| formula | system | functional | remark | shortest F–host distance [angstrom] | nearest-neighbour count of F |
|---|---|---|---|---|---|
| additional F atom in a-Ti42C17N41 | lowest-energy site, averaged over cells | r2SCAN | a most stable site has a host atom moved to another place, and a lower one may have been missed; a learned potential made the glass | 2.01 | 2.7 |